free-standing (1̄11) slab of monoclinic (P21/c) HfO₂ with 5 cation layers, with 3 NH3 taken up on each face per 44 Å² cell / r2SCAN+rVV10 (remark: not checked against measurements; sensitive to the arrangement of H; the k-mesh can miss a band edge) / E_vac − E_CBM(bulk) averaged over both faces: -0.08 eV